Calculated properties

* tetragonal copper oxide CuO (P42/mmc), (101) face, 7.7 Å film: PW91 DOS within ~0.2 eV of EF 0.695 states/eV per atom
* GeSi3C (Cm), (010) surface, 5.3 Å film: DFT-r2SCAN DOS within ~0.2 eV of EF 0.213 states/eV per atom
* hexagonal MoPI (P63mc), nanosheet, 2 layers: PBE+D3(BJ) DOS within ~0.2 eV of EF 0.492 states/eV per atom
* monoclinic zirconium cobalt phosphide Zr2CoP (P21/m), (010) face, 7.3 Å film: DFT (LDA) DOS within ~0.2 eV of EF 0.909 states/eV per atom